{"formula": "HF-mediated Zr–O bond scission in the ZrO₂ model cluster Zr(OH)₂F-OZr(OH)₃ in water", "case": "3 further explicit waters, etchant at 1 mol/L, a second alternative to the lowest path found, a path on which the metal first binds the new group", "xc": "PBE0-D3(BJ)/SMD//B3LYP-D4", "remark": "this method missed its lab check; the metal has fewer neighbors than in many solids, so may react far more easily than its film; the metal may hold too few waters; ωB97M-V's barriers on metals are below measured ones; forms with a further bridge, which can be much lower, were left out", "Gibbs free energy of activation ΔG‡ at 25 °C for the greatest climb from the reactants or any previously reached minimum [kJ mol⁻¹]": 43.0}
{"formula": "Ti–O bond cleavage in Ti(OH)₃-OTi(OH)₃ (TiO₂ cluster model) by HF₂⁻ and NH₄⁺ in aqueous solution", "case": "1 M pre-complexed etchant, +3 explicit H2O, new metal-ligand bond forms first", "xc": "PBE0-D3(BJ)/SMD//B3LYP-D4", "remark": "this method missed its lab check; the metal has fewer neighbors than in many solids, so may react far more easily than its film; the metal may hold too few waters; ωB97M-V's barriers on metals are below measured ones; forms with a further bridge, which can be much lower, were left out", "Gibbs free energy of activation ΔG‡ at 25 °C for the greatest climb from the reactants or any previously reached minimum [kJ mol⁻¹]": 54.8, "log10 of the Eyring rate constant per bond (s⁻¹) at 25 °C and 1 M preassociated etchant": 3.2}
{"formula": "aqueous cleavage of the Si-B bond of Si(OH)3-BH3⁻ (a cluster model of boron-doped silicon) by HF2⁻", "case": "1 M etchant, +3 explicit H2O, direct reaction, no adduct formed", "xc": "DLPNO-CCSD(T)/CBS//B3LYP-D4 plus ωB97M-V/SMD solvation", "remark": "this method missed its lab check; continuum solvation is poor at so high a charge", "Gibbs free energy of activation ΔG‡ at 25 °C for the greatest climb from the reactants or any previously reached minimum [kJ mol⁻¹]": 110.9, "lg(k/s⁻¹) per bond from Eyring theory at 25 °C and c(etchant) = 1 mol/L": -6.6}
{"formula": "the aqueous cleavage of the Si-O bond of Si(OH)3-OB(OH)3⁻ (a cluster model of borosilicate glass) by water", "case": "3 further explicit waters, in pure water, an alternative to the lowest path found, associative path", "xc": "ωB97M-V/C-PCM//B3LYP-D4", "remark": "this method missed its lab check", "Gibbs free energy of activation ΔG‡ at 25 °C for the greatest climb from the reactants or any previously reached minimum [kJ mol⁻¹]": 126.8}
{"formula": "Si–O bond cleavage in Si(OSiH₃)₃-OH (a cluster model of SiO₂) by aqueous F⁻ in the presence of NH₄⁺", "case": "associative alternative to the most favorable pathway found, 1 M etchant as a preformed complex, 3 added explicit waters", "xc": "PBE0-D3(BJ)/SMD//B3LYP-D4", "remark": "this method missed its lab check", "Gibbs free energy of activation ΔG‡ at 25 °C for the greatest climb from the reactants or any previously reached minimum [kJ mol⁻¹]": 78.8}
{"formula": "the aqueous cleavage of the B-O bond of B(OH)2-OSi(OH)3 (a cluster model of borosilicate glass) by H3PO4 with H3O⁺", "case": "3 further explicit waters, etchant at 1 mol/L, its parts already together, associative path", "xc": "PBE0-D3(BJ)/SMD//B3LYP-D4", "remark": "this method missed its lab check", "Gibbs free energy of activation ΔG‡ at 25 °C for the greatest climb from the reactants or any previously reached minimum [kJ mol⁻¹]": 50.0, "log10 of the Eyring rate constant per bond (s⁻¹) at 25 °C and 1 M preassociated etchant": 4.0}
{"formula": "the aqueous cleavage of the Si-N bond of Si(NHSiH3)3-NH2 (a cluster model of silicon nitride) by HF", "case": "3 further explicit waters, etchant at 1 mol/L, associative path", "xc": "ωB97M-V/SMD//B3LYP-D4", "remark": "this method missed its lab check; ωB97M-V's Si-N barriers are far below those from measured etch rates", "Gibbs free energy of activation ΔG‡ at 25 °C for the greatest climb from the reactants or any previously reached minimum [kJ mol⁻¹]": 21.1, "lg(k/s⁻¹) per bond from Eyring theory at 25 °C and c(etchant) = 1 mol/L": 9.1}
{"formula": "cleavage of the Ga–O bond in the Ga(OH)₂(H₂O)–OIn(OH)₂(H₂O) cluster (a model of In, Ga, Zn or Sn oxide, e.g. IGZO or ITO) by aqueous HCl", "case": "1 M pre-complexed etchant, +3 explicit H2O, new metal-ligand bond forms first", "xc": "PBE0-D3(BJ)/SMD//B3LYP-D4", "remark": "this method missed its lab check; rough, as its top isn't a saddle; the metal has fewer neighbors than in many solids, so may react far more easily than its film; the metal may hold too few waters; ωB97M-V's barriers on metals are below measured ones; forms with a further bridge, which can be much lower, were left out", "Gibbs free energy of activation ΔG‡ at 25 °C for the greatest climb from the reactants or any previously reached minimum [kJ mol⁻¹]": 32.6, "log10 of the Eyring rate constant per bond (s⁻¹) at 25 °C and 1 M preassociated etchant": 7.1}
{"formula": "hydrolysis of the Ge–Si bond in the SiGe cluster model Ge(SiH₃)₂F-SiH₃ by H2O in aqueous solution", "case": "model with 3 extra explicit waters, reacting associatively in pure water", "xc": "LC-ωPBE-D3(BJ)/SMD//B3LYP-D4", "remark": "this method missed its lab check; ωB97M-V's barriers for Ge and SiGe are far above those from measured etch rates", "Gibbs free energy of activation ΔG‡ at 25 °C for the greatest climb from the reactants or any previously reached minimum [kJ mol⁻¹]": 173.2, "log10 of the pseudo-first-order Eyring rate constant per bond in s⁻¹ at 25 °C in pure water": -17.5}
{"formula": "aqueous cleavage of the Si-O bond of Si(OH)-O at a corner of the prism Si6O9, on the edge between its two triangles, whose other corners bear H (a cluster model of SiO2) by F⁻", "case": "plus 3 explicit H2O, etchant conc. 1 M, proceeding associatively", "xc": "ωB97M-V/SMD//B3LYP-D4", "remark": "this method missed its lab check", "Gibbs free energy of activation ΔG‡ at 25 °C for the greatest climb from the reactants or any previously reached minimum [kJ mol⁻¹]": 59.0, "lg(k/s⁻¹) per bond from Eyring theory at 25 °C and c(etchant) = 1 mol/L": 2.5, "common logarithm of the per-bond second-order rate constant k2 in L mol⁻¹ s⁻¹ (Eyring theory, 25 °C, infinite dilution)": 2.5}
{"formula": "Si–Cl bond scission via acid hydrolysis with H₃O⁺(aq) in the post-halogen-etch silicon model cluster SiH(SiH₃)₂–Cl", "case": "1 M etchant, +3 explicit H2O, direct reaction, no adduct formed", "xc": "ωB97M-V/SMD//B3LYP-D4", "remark": "this method missed its lab check; probably too high, as the hydronium must stay beside the bond", "Gibbs free energy of activation ΔG‡ at 25 °C for the greatest climb from the reactants or any previously reached minimum [kJ mol⁻¹]": 99.3, "lg(k/s⁻¹) per bond from Eyring theory at 25 °C and c(etchant) = 1 mol/L": -4.6, "common logarithm of the per-bond second-order rate constant k2 in L mol⁻¹ s⁻¹ (Eyring theory, 25 °C, infinite dilution)": -4.6}
{"formula": "the aqueous cleavage of the Al-N bond of Al(OH)2(H2O)-NHAl(OH)2(H2O) (a cluster model of AlN) by H2PO4⁻", "case": "3 further explicit waters, etchant at 1 mol/L, a path on which the metal first binds the new group", "xc": "r2SCAN-D4/SMD//B3LYP-D4", "remark": "this method missed its lab check; the metal has fewer neighbors than in many solids, so may react far more easily than its film; the metal may hold too few waters; ωB97M-V's barriers on metals are below measured ones; forms with a further bridge, which can be much lower, were left out", "Gibbs free energy of activation ΔG‡ at 25 °C for the greatest climb from the reactants or any previously reached minimum [kJ mol⁻¹]": 42.1, "lg(k/s⁻¹) per bond from Eyring theory at 25 °C and c(etchant) = 1 mol/L": 5.4}
{"formula": "the aqueous cleavage of the Si-H bond of SiH2(SiH3)-H (a cluster model of silicon) by OH⁻", "case": "3 further explicit waters, etchant at 1 mol/L, an alternative to the lowest path found, associative path", "xc": "ωB97M-V/SMD//B3LYP-D4", "remark": "this method missed its lab check", "Gibbs free energy of activation ΔG‡ at 25 °C for the greatest climb from the reactants or any previously reached minimum [kJ mol⁻¹]": 78.4}
{"formula": "breaking of the Si-N bond in a cluster model of SiCN, Si(CH₂SiH₃)(OH)₂-NHSiH₃, on reaction with OH⁻ in the aqueous phase", "case": "extra explicit waters: 3, etchant: 1 M, mechanism: associative, path: alternative to the lowest found", "xc": "PBE0-D3(BJ)/SMD//B3LYP-D4", "remark": "this method missed its lab check; ωB97M-V's Si-N barriers are far below those from measured etch rates", "Gibbs free energy of activation ΔG‡ at 25 °C for the greatest climb from the reactants or any previously reached minimum [kJ mol⁻¹]": 77.4}
{"formula": "the aqueous cleavage of the Si-Ge bond of SiH2(GeH3)-GeH3 (a cluster model of SiGe) by HO2⁻ (keeping its O-O bond)", "case": "3 further explicit waters, etchant at 1 mol/L, associative path", "xc": "r2SCAN-D4/SMD//B3LYP-D4", "remark": "this method missed its lab check; ωB97M-V's barriers for Ge and SiGe are far above those from measured etch rates", "Gibbs free energy of activation ΔG‡ at 25 °C for the greatest climb from the reactants or any previously reached minimum [kJ mol⁻¹]": 44.1, "lg(k/s⁻¹) per bond from Eyring theory at 25 °C and c(etchant) = 1 mol/L": 5.1}
{"formula": "breaking of the Ge-Si bond in a cluster model of SiGe, GeHF₂-SiH₃, on reaction with OH⁻ in the aqueous phase", "case": "plus 3 explicit H2O, etchant conc. 1 M, proceeding associatively", "xc": "ωB97M-V/C-PCM//B3LYP-D4", "remark": "this method missed its lab check; rough, as its top isn't a saddle; ωB97M-V's barriers for Ge and SiGe are far above those from measured etch rates", "Gibbs free energy of activation ΔG‡ at 25 °C for the greatest climb from the reactants or any previously reached minimum [kJ mol⁻¹]": 125.4, "lg(k/s⁻¹) per bond from Eyring theory at 25 °C and c(etchant) = 1 mol/L": -9.2}
{"formula": "Si–C scission (cluster: Si(OSiH₃)₃-CH₃, model for: low-k OSG, etchant: aq. HF₂⁻)", "case": "plus 3 explicit H2O, etchant conc. 1 M, proceeding associatively", "xc": "ωB97M-V/SMD//B3LYP-D4", "remark": "this method missed its lab check", "Gibbs free energy of activation ΔG‡ at 25 °C for the greatest climb from the reactants or any previously reached minimum [kJ mol⁻¹]": 159.4, "lg(k/s⁻¹) per bond from Eyring theory at 25 °C and c(etchant) = 1 mol/L": -15.1, "common logarithm of the per-bond second-order rate constant k2 in L mol⁻¹ s⁻¹ (Eyring theory, 25 °C, infinite dilution)": -15.1}
{"formula": "aqueous cleavage of the Si-H bond of Si(OH)-H on an edge of a ten-atom cage cut from silicon and capped with H, as on a (100) face (a cluster model of silicon) by HF", "case": "extra explicit waters: 3, etchant: 1 M, mechanism: associative, path: alternative to the lowest found", "xc": "ωB97M-V/SMD//B3LYP-D4", "remark": "this method missed its lab check", "Gibbs free energy of activation ΔG‡ at 25 °C for the greatest climb from the reactants or any previously reached minimum [kJ mol⁻¹]": 75.8}
{"formula": "the aqueous cleavage of the Y-O bond of YCl2(H2O)-OY(OH)2(H2O) (a cluster model of Y2O3) by HCl", "case": "3 further explicit waters, etchant at 1 mol/L, its parts already together, an alternative to the lowest path found, a path on which the metal first binds the new group", "xc": "ωB97M-V/C-PCM//B3LYP-D4", "remark": "this method missed its lab check; the metal has fewer neighbors than in many solids, so may react far more easily than its film; the metal may hold too few waters; ωB97M-V's barriers on metals are below measured ones; forms with a further bridge, which can be much lower, were left out", "Gibbs free energy of activation ΔG‡ at 25 °C for the greatest climb from the reactants or any previously reached minimum [kJ mol⁻¹]": 110.0}
{"formula": "Si–O scission in Si(OH)₃-OH by HF(aq)", "case": "plus 3 explicit H2O, etchant conc. 1 M, proceeding associatively", "xc": "PBE0-D3(BJ)/SMD//B3LYP-D4", "remark": "this method missed its lab check", "Gibbs free energy of activation ΔG‡ at 25 °C for the greatest climb from the reactants or any previously reached minimum [kJ mol⁻¹]": 66.2, "lg(k/s⁻¹) per bond from Eyring theory at 25 °C and c(etchant) = 1 mol/L": 1.2}
{"formula": "aqueous H₂O₂ oxidation of the Ge-Si bond in a Ge(OSiH₃)(SiH₃)₂-SiH₃ cluster representing SiGe with a native oxide layer", "case": "reactants plus 3 explicit H2O, etchant conc. 1 M, multistep oxidative route", "xc": "PBE0-D3(BJ)/SMD//B3LYP-D4", "remark": "this method missed its lab check; ωB97M-V's barriers for Ge and SiGe are far above those from measured etch rates", "Gibbs free energy of activation ΔG‡ at 25 °C for the greatest climb from the reactants or any previously reached minimum [kJ mol⁻¹]": 98.1, "lg(k/s⁻¹) per bond from Eyring theory at 25 °C and c(etchant) = 1 mol/L": -4.4}
{"formula": "aqueous cleavage of the B-N bond of B(OH)2-NHBH2 (a cluster model of boron nitride) by water (helped by H3PO4)", "case": "extra explicit waters: 3, etchant: 1 M, mechanism: associative, path: alternative to the lowest found", "xc": "r2SCAN-D4/SMD//B3LYP-D4", "remark": "this method missed its lab check", "Gibbs free energy of activation ΔG‡ at 25 °C for the greatest climb from the reactants or any previously reached minimum [kJ mol⁻¹]": 73.4}
{"formula": "the aqueous cleavage of the Si-O bond of Si(OH)F2-OSi(OH)3 (a cluster model of SiO2) by acid hydrolysis with H3O⁺", "case": "3 further explicit waters, etchant at 1 mol/L, associative path", "xc": "r2SCAN-D4/SMD//B3LYP-D4", "remark": "this method missed its lab check; probably too high, as the hydronium must stay beside the bond", "Gibbs free energy of activation ΔG‡ at 25 °C for the greatest climb from the reactants or any previously reached minimum [kJ mol⁻¹]": 65.1, "lg(k/s⁻¹) per bond from Eyring theory at 25 °C and c(etchant) = 1 mol/L": 1.4}
{"formula": "H₃PO₄-mediated Si–N bond scission in the SiCN model cluster Si(NH₂)₃-N(CH₃)SiH₃ in water", "case": "plus 3 explicit H2O, etchant conc. 1 M, proceeding associatively", "xc": "ωB97M-V/SMD//B3LYP-D4", "remark": "this method missed its lab check; probably overstates the barrier, as another protonated group would leave first; ωB97M-V's Si-N barriers are far below those from measured etch rates", "Gibbs free energy of activation ΔG‡ at 25 °C for the greatest climb from the reactants or any previously reached minimum [kJ mol⁻¹]": 50.3, "lg(k/s⁻¹) per bond from Eyring theory at 25 °C and c(etchant) = 1 mol/L": 4.0}